Calculated properties

Calculations on nickeline (NiAs) with revTPSS (remark: doubtful) yield a mean Fermi velocity of 5.440 10⁵ m/s.
Calculations on ZrN [P63/mmc] (+0.5% uniaxial strain along [0001]) with r2SCAN (remark: doubtful) yield a mean Fermi velocity of 4.649 10⁵ m/s.
Calculations on RuNiSi2 [P4/mmm, #123] with r2SCAN (remark: doubtful) yield a mean Fermi velocity of 5.145 10⁵ m/s.
Calculations on body-centered cubic Ag with r2SCAN yield a mean Fermi velocity of 14.70 10⁵ m/s.
Calculations on CuAl3 [P4/mmm, #123] with r2SCAN (remark: doubtful) yield a mean Fermi velocity of 10.62 10⁵ m/s.
Calculations on InBSb2 [R3m, #160] (at 1.5 gigapascals) with PBEsol (remark: doubtful) yield a mean Fermi velocity of 4.988 10⁵ m/s.
Calculations on FeCoPtNi [Pmmm, #47] with PBE (remark: doubtful) yield a mean Fermi velocity of 3.521 10⁵ m/s.
With PBE, we obtain for Sb [Pm-3m] a mean Fermi velocity of 15.54 10⁵ m/s.